With r2SCAN+U, we obtain for W₃O₈ (space group Cmmm) a daylight through a 10 nm film of 91 %, a width of hyperbolic range of 1.33 eV and a mean interband ε2 from 800 to 2500 nm of 3.8.